DFT results

O3-NaCoO2 [R-3m] was studied in r2SCAN+rVV10, where its G-modulus equals 108 GPa and its Young's modulus of elasticity equals 265 GPa.

Mo2Ga3Lu3O12 [Ia-3d, no. 230] was studied in r2SCAN+U, where its highest magnetic moment on any atom equals 1.76 μ_B, its volume magnetization μ_0M equals 0.00 T and its lowest energy among non-FM spin configurations, referenced to FM equals -3 meV per magnetic atom.

Within r2SCAN+DMFT at 600 K with no U on the anions, paramagnetic, Sr3Ni2CN4 [P-4m2, no. 115] (double counting: following, bands: r2scan, kelvin: 600, wavelength: 5000) is found to have a first plasmon energy from dynamical mean-field theory, for the best-conducting or mean polarisation of 1.62 eV.

The (110) surface of Sc2Zn2O [Fd-3m] was studied in r2SCAN+rVV10, where its electron work function equals 2.8 eV.

YBO3 [C2/c] (temperature: 300, grain: 20) was studied in Boltzmann equation in PET-MAD, on a structure that the potential relaxed and DFT didn't, where its isotropic average of the lattice thermal conductivity κ_l at room temperature from MLP-based BTE calculations equals 6.40 W/m·K, its largest eigenvalue of the κ_l tensor at room temperature (MLIP + BTE) equals 7.31 W/m·K, its smallest principal value of the MLIP-based BTE lattice thermal conductivity tensor at room temperature equals 5.80 W/m·K, its max-to-min anisotropy ratio of the phonon thermal conductivity at room temperature from BTE calculations with a machine-learned force field equals 1.26, its isotropic average of κ_l at room temperature in the absence of isotopic disorder (MLFF-based Boltzmann transport calculation) equals 6.42 W/m·K and its average phonon broadening relative to mode frequency at room temperature from the BTE with a machine-learning force field equals 1.70 %.

VLa2LiO6 [P-1, no. 2] was studied in r²SCAN, where its G-modulus equals 44 GPa and its Young's modulus of elasticity equals 116 GPa.

Within r²SCAN, Ba2ZnN2 [I4/mmm] is found to have a volumetric mass density of 5.43 g/cm3, an E_hull (compound itself excluded from the hull) of -55 meV atom⁻¹ and a cohesive energy (E_coh) of 3.64 eV/atom.

Within r2SCAN+rVV10, MoWS4 [P-3m1, no. 164] (temperature: 300) is found to have a vdW-corrected r2SCAN phonon thermal conductivity κ_ph in the direction of best heat conduction at room temperature of 145.3 W/m·K, a κ_L (avg., isotopically pure, 300 K, r2SCAN-BTE) of 121.92 W/m·K, a relative weight of four-phonon processes in the scattering of heat-conducting phonons at room temperature (r2SCAN Boltzmann transport) of 3.5 %, a κ-weighted median phonon MFP (r2SCAN, BTE, 300 K) of 278.9 nm, a BTE-calculated LTC along the a axis at room temperature using r2SCAN of 145.28 W/m·K and a lattice contribution to the thermal conductivity along b at room temperature (Boltzmann transport, r2SCAN meta-GGA) of 145.28 W/m·K.